Computed values

## interfacial sulfur impurity on silicon lattice sites, Er3Si5(0001) on Si(111), 1.3×10¹⁴ cm⁻²
HSE results
remark: a lone dopant may differ; an idealized interface; the same calculation in r2SCAN failed its lab check
electron barrier: 0.18 eV
hole barrier: 0.97 eV

## CaF2(111) on BaMg2As2(0001)
r2SCAN+rVV10 with HSE06 band edges results
valence offset (film less substrate): -5.86 eV
conduction offset (film less substrate): 2.06 eV

## Fe deposited on InP(100)
r2SCAN with HSE06 band edges results
remark: this method failed a lab check: a barrier's change between two contacts on one III–V crystal; this method failed a lab check: a barrier's change between two nitrides or other such compounds on Si or Ge
electron barrier: 0.30 eV
hole barrier: 1.04 eV
measured: Fe on InP: Schottky barrier for electrons = 0.55 eV ((110) face, 300 K, n-type, chemically etched surface, I-V)

## F-43m GaN(110) on Pnma YFeO3(001)
r2SCAN+rVV10 with HSE06 band edges results
valence offset (film less substrate): 0.75 eV
conduction offset (film less substrate): 0.13 eV

## Pd(111) on Sr-ended SrSnO3(010) (orthorhombic perovskite structure)
r2SCAN+rVV10 with HSE06 band edges results
electron barrier: 1.08 eV

## a-Hf0.5Mg0.5O1.29N0.14/GaN interface
r²SCAN results
remark: a learned potential made the glass
insulator density: 6.862 g/cm³
insulator's optical permittivity: 3.842

## Ca(001)–rock salt-structured TaN(001) interface
r2SCAN+rVV10 results
spacing: 2.28 Å

## NbIr on AlGaSb2(001)
r2SCAN with HSE06 band edges results
remark: this method failed its lab check
electron barrier: 0.50 eV
hole barrier: 0.35 eV

## cubic CdSe(110) with a HfN(100) overlayer
r2SCAN+rVV10 results
remark: this method failed a lab check: work of separation
work of separation: 1.23 J/m²

## Ni(100)–1L-MoS2 interface
r2SCAN+rVV10 results
unrelaxed work of separation: 1.908 J/m²
spacing: 1.946 Å
work function of the contact: 5.062 eV
change of vacuum level on adding the sheet: -0.112 eV

## crystalline NiW on amorphous HfSiO4
r²SCAN results
remark: a learned potential made the glass; this method failed its lab check
effective work function: 4.393 eV

## ScRh on Si(111)
r²SCAN results
interface energy: 0.24 J/m²

## a-Al2O3 covered by Cd3Al
r²SCAN results
remark: a learned potential made the glass
work function of the parted electrode: 3.925 eV
unrelaxed work of separation: 0.729 J/m²

## AlTaO4(010) with a NiSi2(111) overlayer
r2SCAN+rVV10 results
shortest distance across: 1.80 Å
interface dipole: 1.68 eV

## SiGe(110) with a Zr5Ge3(10-10) overlayer
r2SCAN+rVV10 results
shortest distance across: 2.58 Å
interface dipole: -1.02 eV

## CuGaTe2(110) on CuAlTe2(110), fit 3
r2SCAN+rVV10 with dielectric-dependent hybrid r2SCAN band edges results
remark: this method missed its lab check
valence offset (film less substrate): 0.36 eV
conduction offset (film less substrate): -0.74 eV

## Fm-3m BaTe(100) on Pnma NdBO3(101)
r2SCAN+rVV10 results
work of separation: 1.12 J/m²
shortest distance across: 2.78 Å
interface dipole: 0.58 eV

## CoSn2 deposited on ZnSe(001)
r²SCAN results
interface energy: 0.52 J/m²

## Pt(001)–BaF2(111) interface
r2SCAN+rVV10 results
spacing: 2.31 Å

## V5Si3(101) on PbSb2O6(11-20)
r2SCAN+rVV10 with HSE06 band edges results
remark: this method failed a lab check: a barrier's change between two metals on one substrate
electron barrier: 0.49 eV
hole barrier: 2.73 eV

## ScAlN2(110) [wurtzite (10-10)] with an Ac(110) overlayer
r2SCAN+rVV10 results
shortest distance across: 2.60 Å
interface dipole: 0.50 eV

## Os deposited on In2AsP(001)
r2SCAN with HSE06 band edges results
remark: this method failed a lab check: a barrier's change between two contacts on one III–V crystal; this method failed a lab check: a barrier's change between two nitrides or other such compounds on Si or Ge
electron barrier: -0.02 eV
hole barrier: 0.77 eV

## Si–Si1−xGex (x = 0.21875) heterointerface, (001) orientation, at the in-plane lattice constant of Si0.5Ge0.5
HSE06 with spin–orbit coupling results
electron barrier from the first layer into the second: 0.180 eV
hole barrier from the first layer into the second: -0.103 eV
computed first layer's gap: 0.793 eV
computed second layer's gap: 0.870 eV

## SiGe(110) with a ScAl3(110) overlayer
r2SCAN+rVV10 results
remark: this method failed a lab check: work of separation
work of separation: 2.49 J/m²